Computed values

According to DFT (r2SCAN), Rh₅Ni₂Fe [I4/mmm] has a formation enthalpy of -0.03 eV/atom. According to DFT (r2SCAN), Au₃LaSi [I4mm] has a ħω_p (intraband, unscreened) of 4.95 eV, a minimum Drude plasma frequency over polarization directions of 4.82 eV, an energy of the lowest-lying plasmon of 11.49 eV, a −Re(ε)/Im(ε) at a wavelength of 633 nm of 0.75, a solar energy absorption of an opaque layer of 38 % and a visible light transmittance of a 10 nm film of 35 %.